First-principles data

Compound & Symmetry & System & Method & DOS near EF (about ±0.2 eV) [states/eV per atom] \\
\hline
(110)-oriented rock salt TiN surface & Fm-3m, No. 225 & 7.5 Å film & GGA-PBE & 0.513 \\